Formula  Symmetry  System  Method  Theoretical band gap [eV]
WTiTa2O8  Cm  at the lattice parameters of WTiV2O8  DFT (r2SCAN)  0.00
C10H14FeN4O12  P-1  pressurized to 4 GPa  PBEsol+DMFT  1.07
Y2SbO2  I4/mmm  -  hybrid DFT (HSE06)  0.00
ThZrTiO6  Cm  -  HLE17  3.33